formula, system, method, remark, s-orbital spin population in the atom's PAW sphere [electrons], p-projected spin density integrated over the atomic PAW sphere [electrons], d-projected spin population within the atomic PAW sphere [electrons]
"amorphous multicomponent oxide with In, Ga and Zn cations in a mole ratio of 1:1:4", "Zn atom (neighbours O at 1.87, 1.92 and 2.00 Å; nearest metal Ga at 2.64 Å; 4.89 Å from the defect) at an O vacancy holding one H (charge 0; as H on metal; the missing O was bonded to 2 Ga and 2 Zn; nearest metals Ga at 1.8 Å, Zn at 1.8 Å, Zn at 2.5 Å, Ga at 2.6 Å and Zn at 3.3 Å)", LAK on r²SCAN geometries, a learned potential made the glass; it may ionize in a larger cell; this form is never the stable one in HSE06, 0.023, 0.039, 0.021
a-InGaZnO4 cooled at a rate of 270 × 10¹² K/s, "In atom (neighbours O at 2.06, 2.12, 2.15 and 2.16 Å; nearest metal Zn at 2.82 Å; 2.1 Å from the defect) at an O vacancy with one H 3.0 Å away (charge 0; as H on metal; the missing O was bonded to 1 In, 1 Ga and 1 Zn; the metals nearest to the vacant site are Zn at 1.7 Å, In at 2.1 Å, Ga at 2.5 Å, Zn at 3.2 Å and Zn at 3.5 Å)", DFT (r2SCAN), a learned potential made the glass; this form is never the stable one in HSE06, 0.034, 0.043, 0.023
"amorphous multicomponent oxide with In, Ga and Zn cations in a mole ratio of 1:2:1", "In atom (neighbours O at 2.04, 2.05, 2.24, 2.28 and 2.56 Å; H at 1.97 Å; nearest metal Zn at 3.03 Å; 1.97 Å from the defect) at an O vacancy holding one H (charge 0; as H on metal; the missing O was bonded to 1 In, 2 Ga and 1 Zn; nearest metals Ga at 1.8 Å, In at 1.9 Å, Zn at 2.6 Å, Ga at 2.6 Å and In at 3.6 Å)", LAK on r²SCAN geometries, a learned potential made the glass; this form is never the stable one in HSE06, 0.002, 0.009, 0.004
"amorphous multicomponent oxide with In, Ga and Zn cations in a mole ratio of 4:2:3", "In atom (neighbours O at 2.07, 2.12, 2.13, 2.16 and 2.34 Å; nearest metal Zn at 3.11 Å; 5.35 Å from the defect) at an O vacancy holding one H (charge 0; as H on metal; the missing O was bonded to 3 In; nearest metals In at 2.1 Å, In at 2.2 Å, In at 2.3 Å, Ga at 3.0 Å and Zn at 3.4 Å)", DFT (r2SCAN), a learned potential made the glass; it may ionize in a larger cell; this form is never the stable one in HSE06, 0.004, 0.000, 0.001